DFT results

At the r2SCAN + Boltzmann transport with electron-phonon scattering level, L1₁-ordered CuPt (remark: this method missed its lab check on Hall coefficients for a constant mean free path; so anisotropic that a polycrystal's value can lie far from the mean) shows an initial slope dρ_H/dB of the ordinary Hall resistivity for B ∥ a at 295 K (negative if electron-like) of 0.239 ×10⁻¹⁰ m³/C, a low-field ordinary Hall coefficient R$_H$ at 295 K for B ∥ c of 1.90 ×10⁻¹⁰ m³/C, an orientationally averaged weak-field ordinary Hall coefficient at 295 K of 0.793 ×10⁻¹⁰ m³/C and a phonon-limited Hall mobility at 295 K from direction-averaged transport coefficients of 24 cm2/V·s.

According to transition-state theory on optB88-vdW//r2SCAN+rVV10, the reaction [C5H4N]* + Ru(EtCp)2 → EtCp* + [C5H4N]Ru(EtCp)* (Ru(EtCp)2 = bis(ethylcyclopentadienyl)ruthenium) at a full inhibitor layer of pyridine (bound by pyridine → C5H4N* + ½ H2; 4.5 per nm²), less one molecule per cell, on clean TiN(100) (1.78 nm² supercell, gas pressure 10 Pa) (remark: not checked against measurements; a structure isn't fully relaxed; from a constrained structure, not a true saddle; with estimated vibrations) has a log10 γ (γ = reaction probability per collision) at 250 °C of -53.9.

According to HSE06 on r2SCAN geometries, an In atom (bonded to 5 O; to 6 O without the defect; 2.52 Å from the defect) at an O vacancy (charge +2; the missing O was bonded to 1 In, 1 Ga and 1 Zn; nearest metals Zn at 2.0 Å, Ga at 2.5 Å, In at 2.5 Å, Zn at 3.2 Å and Ga at 3.6 Å) in amorphous 4:2:3 indium-gallium-zinc oxide (remark: such values missed their lab check, which had only other elements; a learned potential made the glass) has a ¹¹⁵In quadrupolar coupling constant C_Q of 209 MHz.

At the r2SCAN+rVV10 level, SiI$_4$ adsorbed on Si(100)-(2×1) with one OH and one H per dimer, all OH on the same side of the row (0.85 intact molecules per nm²) shows a surface preparation energy (distortion to the adsorption geometry) of 0.07 eV, a deformation energy of the adsorbate of 0.01 eV, an adsorbate-surface interaction energy E$_{int}$ at the adsorbed geometry of -0.71 eV, an adsorption energy contribution from nonlocal vdW correlation of -0.41 eV, an adsorption-induced change in zero-point energy of 0.01 eV and a harmonic wavenumber of the highest-frequency adsorbate mode of 404 1/cm.

According to r2SCAN+rVV10, Zr on B's site in h-BN in P63/mmc has a closest zirconium–nitrogen distance, charge state +1 of 1.96 Å, a Zr displacement from the ideal lattice site, charge state +1 of 1.07 Å, a closest zirconium–nitrogen distance, charge state 0 of 2.00 Å, a Zr displacement from the ideal lattice site, charge state 0 of 1.19 Å, a closest zirconium–nitrogen distance, charge state -1 of 2.04 Å and a Zr displacement from the ideal lattice site, charge state -1 of 1.24 Å.

At the rev-vdW-DF2 level, Bi_Se in free-standing monolayer 2H-MoSe$_2$ shows an equilibrium charge state at midgap of -1 e.

According to r2SCAN-D4/SMD//B3LYP-D4, the aqueous reaction HF + [Si(OH)3(OGa(OH)3)]⁻ → Si(OH)4 + [GaF(OH)3]⁻ (undissociated molecules at 1 mol/L in pure water, no explicit solvent) (remark: checked against only a few measurements; the continuum hydrates HF too weakly; continuum solvation is poor at so high a charge) has a change in Gibbs energy on reaction at 25 °C of -33.3 kJ/mol.

At the r2SCAN+rVV10 level, an antipolar Pbca HfO$_2$ (100) slab in vacuum (6 cation layers) (indices for (a, b, c) = (10.0, 5.2, 5.0) Å, 1 HF(ads) per 26 Å² on each side) (remark: the same calculation in HSE06 missed its lab check; sensitive to the arrangement of H; the k-mesh can miss a band edge) shows an ionisation energy I from bulk E$_v$ (mean of top and bottom faces) of 8.41 eV.

According to DFT-LDA, TiO$_2$:In,Cl (rutile, 1 In_Ti + 1 Cl_O in 8 f.u.) (lowest-energy configuration in the search, zero-stress geometry, symmetry Cm, a ≤ b along the parent rutile axes) (remark: the same calculation in r2SCAN+rVV10 missed its lab check; the cell is polar, so this may be a frozen ferroelectric's response; undoped rutile TiO2 comes out much too soft) has an a-axis soft-mode frequency of 37 1/cm, a frequency of the soft mode polarized along b of 37 1/cm, a soft-mode frequency ω$_s$ in the c direction of 138 1/cm, a Δε$_{soft}$/ε$_{ion}$ along a of 0.49, a relative contribution of the soft mode to the lattice dielectric constant along b of 0.41 and a soft-mode fraction of the ionic dielectric constant along c of 0.21.

According to r²SCAN, an O atom (bonded to 1 In, 2 Ga and 1 Zn; to 2 In and 2 Ga without the defect; 3.55 Å from the defect) at interstitial H (charge -1; as a hydroxyl; nearest metals Ga at 2.4 Å, Ga at 2.7 Å, In at 2.7 Å, Ga at 2.8 Å and Ga at 3.1 Å) in amorphous 2:1:1 indium-gallium-zinc oxide (remark: not checked against measurements; a learned potential made the glass; the structure isn't a minimum in HSE06; it may ionize in a larger cell; metals trap two of the electrons, and in HSE06 such forms are almost never as stable as charge +1; without the cell's charged background, about 0.2 eV higher per unit of positive charge; with the core hole its sign may differ) has an O 1s BE shift (initial state only) vs. mean O BE of the defect-free film of 0.27 eV and a change in the atom's initial-state O 1s binding energy on introducing the defect of -0.07 eV.

At the scalar-relativistic r2SCAN level, an isolated pair of neutral Sr and In atoms (lowest electronic state found, the interaction energy over the bare nuclei's repulsion) (remark: not checked against measurements) shows a V(r)/[Z₁Z₂e²/(4πε₀r)] at a separation of 2.2 Å of 0.000220, a V(r)/[Z₁Z₂e²/(4πε₀r)] at a separation of 2.4 Å of 8.34e-05, a V(r)/[Z₁Z₂e²/(4πε₀r)] at a separation of 2.6 Å of 2.32e-06 and a V(r)/[Z₁Z₂e²/(4πε₀r)] at a separation of 2.8 Å of -4.01e-05.

According to LAK on r2SCAN geometries, a Ga atom (bonded to 5 O; 2.70 Å from the defect) at an O vacancy (charge +2; the missing O was bonded to 3 Ga; nearest metals Ga at 2.0 Å, Ga at 2.1 Å, Ga at 2.7 Å, Ga at 3.0 Å and Ga at 3.0 Å) in amorphous-phase Ga$_2$O$_3$ (remark: such values missed their lab check; a learned potential made the glass) has a ⁷¹Ga quadrupole coupling C_Q (eQV_zz/h) of -26.8 MHz.

At the r²SCAN level, ZnO (wurtzite), Ca content 8.33% of cation sites ((0001) film, in-plane biaxial strain +3%, a single quasi-random Zn$_{44}$Ca$_4$O$_{48}$ configuration) (remark: not checked against measurements) shows a kt2 (electromechanical coupling) of 21.6 %.

According to transition-state theory on RPBE with r2SCAN+rVV10's prefactor, an isolated Al adatom at the B-type step (triangular microfacet) on Cu(111) (remark: the same calculation in r2SCAN+rVV10 missed its lab check on barriers; the adatom is metastable, as it's lower once it enters or rearranges the surface) has a periphery-diffusion hopping rate per path along the foot of the step at 25 °C of 9.2e+07 s⁻¹, a periphery-diffusion hopping rate per path along the foot of the step at 100 °C of 7.7e+08 s⁻¹, a periphery-diffusion hopping rate per path along the foot of the step at 250 °C of 8.8e+09 s⁻¹ and a periphery-diffusion hopping rate per path along the foot of the step at 400 °C of 3.4e+10 s⁻¹.

At the r2SCAN ΔSCF on HSE06 geometries level, a Zr atom (bonded to 6 O at 2.08 to 2.56 Å; 1.7 Å from the defect's centre; 6.3 Å into the orthorhombic Hf0.5Zr0.5O2 from the interface) at an O vacancy (charge -2; 5.7 Å into the orthorhombic Hf0.5Zr0.5O2 from the interface) in a stack of orthorhombic Hf$_{0.5}$Zr$_{0.5}$O$_2$(100) film on an amorphous SiO$_2$ substrate (remark: atoms' shifts narrowly missed their lab check; one small model of the interface; the alloy is an ordered stand-in) shows a core-level Zr 3d binding-energy shift (relative to the mean line inside the orthorhombic Hf0.5Zr0.5O2 without the defect) of -2.31 eV.

At the optB88-vdW//rev-vdW-DF2 level, the reaction cyclo[C(CH2CH3)(Si)CHCHCHCH]* → (EtCp)* + Si* on Ru/Si-terminated CsCl-type RuSi(110) (remark: the same calculation in rev-vdW-DF2 missed its lab check) shows an activation energy from the adsorbed reactant of 0.54 eV.

According to transition-state theory on r2SCAN+rVV10, the reaction O-H* + Si(OH)(OtBu)3 → O-Si(OtBu)3* + H2O (Si(OH)(OtBu)3 = tris(tert-butoxy)(hydroxy)silane) on methylated amorphous SiO2 (a model of SiOCH), with 2.8 Si-CH3 and 1.4 OH per nm² (1.45 nm² cell, gas at 10 Pa) (remark: this method missed its lab check on sticking probabilities; one patch of a glass that a learned potential made; the slab may have a lower form; with estimated vibrations) has a log10 of the first-order pre-exponential factor for reaction of the adsorbed species in s⁻¹ at 250 °C of 11.8 and a log k (base 10, k in s⁻¹) for the surface reaction from the adsorbed state at 250 °C of -3.8.

According to r2SCAN+rVV10//rev-vdW-DF2, the reaction SiCl2F* → SiClF* + Cl* on Si-terminated NbSi2(10-12) (remark: the same calculation in rev-vdW-DF2 missed its lab check) has an activation energy from the adsorbed reactant of 0.15 eV.

At the ωB97M-V//ωB97X-D3(BJ) level, the reaction of MoO$_2$Cl$_2$ with N$_2$H$_4$ to form MoO$_2$(NH$_2$NH)Cl and HCl in the gas phase (remark: this method missed its lab check on transition metals' reaction enthalpies) shows an enthalpy of reaction at 298 K of 11.4 kJ/mol, a Gibbs free energy of the products relative to the reactants at 100 °C and 1 bar of 17.4 kJ/mol, a Gibbs free energy of the products relative to the reactants at 200 °C and 1 bar of 18.7 kJ/mol, a Gibbs free energy of the products relative to the reactants at 300 °C and 1 bar of 19.9 kJ/mol and a Gibbs free energy of the products relative to the reactants at 400 °C and 1 bar of 20.9 kJ/mol.

According to LAK + Landauer transport, Mo on the Ni site at the (110) twin boundary in MnP-type NiSi (number of solute atoms per unit GB area = 2.94 nm⁻²) (remark: the same calculation in r2SCAN missed its lab check on pure metals' clean boundaries; may not be converged) has an increase in resistance-area product over the clean boundary of 0.77 fΩ m², a resistance–area product (RA) of 1.96 fΩ m², a mean electron reflectivity of 54.0 % and a Landauer conductance divided by cross-sectional area of 0.2755 ×10¹⁵ S/m².

According to r²SCAN, a Zn atom (bonded to 4 O; 2.86 Å from the defect) at an O vacancy holding one H (charge -1; as H on metal; the missing O was bonded to 2 Ga and 1 Zn; nearest metals Ga at 1.8 Å, Zn at 2.0 Å, Ga at 2.4 Å, Zn at 2.5 Å and Zn at 3.1 Å) in amorphous 1:3:6 indium-gallium-zinc oxide (remark: not checked against measurements; a learned potential made the glass; it may ionize in a larger cell; metals trap two of the electrons, and in HSE06 such forms are almost never as stable as charge +1; without the cell's charged background, about 0.2 eV higher per unit of positive charge; with the core hole its sign may differ) has a Zn 1s BE shift (initial state only) vs. mean Zn BE of the defect-free film of 0.10 eV and a change in the atom's initial-state Zn 1s binding energy on introducing the defect of 0.06 eV.

At the scalar-relativistic r2SCAN level, an isolated pair of neutral W and Hg atoms (lowest electronic state found, classical scattering by the repulsive part of the potential, Hg striking W at rest, by laboratory energy) (remark: not checked against measurements) shows an elastic stopping cross section at 209 eV of 601 eV Å², an elastic stopping cross section at 627 eV of 1180 eV Å², an elastic stopping cross section at 2091 eV of 2350 eV Å² and an elastic stopping cross section at 6273 eV of 4130 eV Å².

At the transition-state theory on r2SCAN+rVV10 level, the reaction H* + H* → H2(g) (recombinative desorption) at neighbouring atoms of two dimers in one row (Si-H and Si-H) on otherwise clean Si$_{0.75}$Ge$_{0.25}$(001)-2×1 with its in-plane lattice constant fixed to that of Si (strain −1.0%) (2.36 nm² surface cell) (remark: this method missed its lab check on barriers; one random arrangement of the alloy) shows a lg(k/s⁻¹) at 400 °C of -0.9, a lg(k/s⁻¹) at 600 °C of 2.3, a lg(k/s⁻¹) at 800 °C of 4.4 and a lg(k/s⁻¹) at 1000 °C of 5.8.

At the CCSD(T)//PBE0-D3(BJ) level, the gas-phase reaction Si3H8 → Si2H6 + SiH2 (remark: not checked against measurements) shows a reaction enthalpy at 298 K of 227.7 kJ/mol.